DFT results

Crystal; Symmetry; Method; Result
RbLiO; P21/m; hybrid DFT (HSE06); formation energy -1.37 eV/atom
LiSrBiMoO6; Pna21; hybrid DFT (HSE06); "calculated minimum direct energy gap 4.13 eV; calculated electronic band gap Eg with SOC included 3.96 eV"